Calculations on Ni2SnPbO6 [R3] with optPBE-vdW yield an electronic density of states near the Fermi level (within about 0.4 eV) of 0.409 states/eV per atom, a spin polarization near the Fermi level of 12.12 % and a maximum site-projected spin moment of 1.532 μB.
With PET-OMAD-S (machine-learned potential), we obtain for ScZrRhCu [F-43m] (at 6 GPa) a wavenumber of the lowest-lying optical phonon at the Brillouin zone centre (negative if imaginary) of 91.42 1/cm.
With DFT-HSE06, we obtain for Ba2Br5 [Ibam] (-1.5% isotropic strain within the (001) plane) (remark: doubtful) an electronic density of states near the Fermi level (within about 0.4 eV) of 0.176 states/eV per atom.
With HISS, we obtain for ScNi4Ga [F-43m] a theoretical band gap of 0.0 eV.